reaction Rh(acac)(cod)* → Rh(CH3C(O)CHC(CH2)O)(cod)* + H* on Rh(111) precovered with 4.5 C2H5 per nm², 1.57 nm² cell, acac: acetylacetonate, cod: 1,5-cyclooctadiene | RPBE//rev-vdW-DF2 (remark: it binds differently on the clean surface) | TS energy shift, covered minus clean surface, gas-referenced: 2.05 eV
reaction Me-amd* → CH3NC(CH3)NCH2* + H* on Ru(10-15) precovered with 23.6 B per nm², 1.35 nm² cell, Me-amd: N,N'-dimethylacetamidinate | RPBE//rev-vdW-DF2 (remark: the barrier may be far too high, as the path may not begin at the reactant's lowest pose; the surface itself rearranges; the search may have missed a lower arrangement of the layer; the barrier may be too low, as DFT didn't follow the whole path) | TS energy shift, covered minus clean surface, gas-referenced: -0.31 eV
HCHO(ad) → HCO(ad) + H(ad) on EtCp/Ir(111) (EtCp precoverage 1.9 × 10¹⁴ cm⁻²), 1.61 nm² cell | rev-vdW-DF2 (remark: this method missed its lab check on clean surfaces' barriers; the saddle is mainly another motion than the bond's breaking; the clean surface's cell may differ in width; the clean surface's value is doubtful) | TS energy shift, covered minus clean surface, gas-referenced: 0.01 eV
dissociation of adsorbed SiH(CH3)3 into adsorbed Si(CH3)3 and H on CH3-precovered Mo(110) (7.1 CH3 per nm²), 1.12 nm² cell | RPBE//rev-vdW-DF2 (remark: the clean surface's value is doubtful) | TS energy shift, covered minus clean surface, gas-referenced: 0.96 eV